Compound & Symmetry & Case & Method & Cubic anharmonic force as a percentage of the harmonic force at classical thermal displacements & Four-phonon percentage of the total scattering rate of heat-carrying phonons & off-diagonal contribution to lattice thermal conductivity in percent \\
\hline
cubic ZnIr$_{2}$Se$_{4}$ & Fd$\bar{3}$m & T = 300 K & r2SCAN meta-GGA & 14 & 4 & 1 \\
cubic Ba$_{2}$IrTaO$_{6}$ & Fm$\bar{3}$m & T = 600 K & r2SCAN meta-GGA & 21 & 9 & 10 \\
orthorhombic AgMgPt$_{2}$O$_{6}$ & Cmmm & T = 300 K & r2SCAN meta-GGA & 13 & 10 & 1 \\
orthorhombic AlSiP$_{3}$ & Pnma & T = 300 K & r2SCAN meta-GGA & 15 & 7 & 3 \\
Dy₂CuB₈O₁₆ & P2₁/c & 300 K & r2SCAN meta-GGA & 12 & 14 & 15 \\
hexagonal LiSrP & P6$_{3}$/mmc & T = 300 K & r2SCAN meta-GGA & 16 & 5 & 2 \\
α-MnMoO4-type CrVO4 & C2/m & at 300 K & r²SCAN+U & 14 & 13 & 6 \\
rhombohedral Mn$_{2}$InCr$_{3}$Se$_{8}$ & R$\bar{3}$m & T = 300 K & r2SCAN meta-GGA & 19 & 5 & 2 \\
PdPtS2 & Pmna & at 300 K & r2SCAN meta-GGA & 15 & 13 & 0.00 \\
stillwellite-type PrGeBO$_{5}$ & P3$_{1}$ & T = 300 K & r2SCAN meta-GGA & 13 & 9 & 13 \\
tetragonal calcium chromate & I4$_{1}$/amd & T = 300 K & r2SCAN meta-GGA & 14 & 18 & 7 \\
monoclinic Nb$_{2}$Se & C2/m & T = 300 K & r2SCAN meta-GGA & 16 & 5 & 2 \\